{"compound": "Si (elemental silicon)", "system": "point defect Ag_Si, charge 0, spin 1/2, about Cs symmetry, nucleus: Si with 4 Si at 2.35 to 2.36 Å, 3.78 Å from the atom with the most spin, mean of 4 alike", "method": "PBEsol on HSE06 geometries", "remark": "not the lowest state that a search found; not HSE06's ground state; may be spin-contaminated; sensitive to the k-mesh; rough, as it's sensitive to the k-mesh; the isotropic part lacks core polarization", "²⁹Si isotropic hyperfine coupling constant [MHz]": -18.4, "anisotropic part b of the silicon-29 hyperfine interaction (where A∥ = a + 2b) [MHz]": -3.88}